## CuIr2Sc4Mg [R-3m], neutral antisite iridium on the scandium sublattice (next to 1 Cu, 4 Ir, 3 Mg and 6 Sc), 32-atom cell
HISS results
near-Fermi-level density of states (DOS, window half-width ≈ 0.4 eV): 0.464 states/eV per atom

## PbSiGe6 [I-4]
GFN1-xTB (tight binding) results
near-Fermi-level density of states (DOS, window half-width ≈ 0.4 eV): 0.091 states/eV per atom
Voigt–Reuss–Hill shear modulus: 29.67 GPa
modulus of elasticity (Hill average): 77.36 GPa
maximum zone-centre phonon frequency ω_max of the modelled cell: 282.1 1/cm
Poisson's ratio (Voigt–Reuss–Hill average): 0.304
longitudinal wave speed c_L in a polycrystal: 4.407 km s⁻¹

## BiFeO4 [I4_1md], neutral missing bismuth atom, 36-atom cell
BEEF-vdW results
near-Fermi-level density of states (DOS, window half-width ≈ 0.4 eV): 0.240 states/eV per atom
spin polarization near the Fermi level: 29.64 %
total spin moment per cell: 19.01 μ_B
maximum atom-resolved spin moment: 2.892 μ_B

## Al5Rh6Ti [Cmmm]
HISS results
near-Fermi-level density of states (DOS, window half-width ≈ 0.4 eV): 0.334 states/eV per atom

## Al2NbHf3 [P-3m1], tungsten at the hafnium position (11-fold site), 1 in 18
PBEsol results
near-Fermi-level density of states (DOS, window half-width ≈ 0.4 eV): 0.744 states/eV per atom

## CuZr2P [Amm2]
HSE06 results
near-Fermi-level density of states (DOS, window half-width ≈ 0.4 eV): 0.447 states/eV per atom

## ZrScSr2O6 [C2/m]
BEEF-vdW results
near-Fermi-level density of states (DOS, window half-width ≈ 0.4 eV): 0.893 states/eV per atom

## AlRh4Ca2Si3 [C222], antimony at the silicon position (4-fold site), 1 in 9
PBEsol results
remark: doubtful: it relaxed to a cell whose proportions differ from the given one's by over 8%
near-Fermi-level density of states (DOS, window half-width ≈ 0.4 eV): 0.439 states/eV per atom

## TiWNb2C4 [R3m]
r2SCAN+SOC results
near-Fermi-level density of states (DOS, window half-width ≈ 0.4 eV): 0.343 states/eV per atom

## 1T-NbSe2, zinc at the niobium position, 1 in 9
GFN1-xTB (tight binding) results
remark: doubtful: it relaxed to a cell whose proportions differ from the given one's by over 8%
near-Fermi-level density of states (DOS, window half-width ≈ 0.4 eV): 0.949 states/eV per atom

## GaPd3Ca2 [R-3m]
HISS results
near-Fermi-level density of states (DOS, window half-width ≈ 0.4 eV): 0.315 states/eV per atom

## CrB-type NbB, phosphorus at the boron position, 1 in 14
r2SCAN+SOC results
near-Fermi-level density of states (DOS, window half-width ≈ 0.4 eV): 0.275 states/eV per atom

## Ag6Sr2Ba [P6/mmm]
HSE06 results
near-Fermi-level density of states (DOS, window half-width ≈ 0.4 eV): 0.350 states/eV per atom

## PtMgTe [F-43m], iodine at the tellurium position, 1 in 8
HSE06 results
near-Fermi-level density of states (DOS, window half-width ≈ 0.4 eV): 0.145 states/eV per atom

## Hf4CN2 [I-4m2], chlorine at the nitrogen position (site 1 of 2), 1 in 10
PBEsol results
near-Fermi-level density of states (DOS, window half-width ≈ 0.4 eV): 0.465 states/eV per atom

## Ge3Si3C4 [Imm2], indium at the germanium position (site 1 of 3), 1 in 15
HSE06 results
near-Fermi-level density of states (DOS, window half-width ≈ 0.4 eV): 0.083 states/eV per atom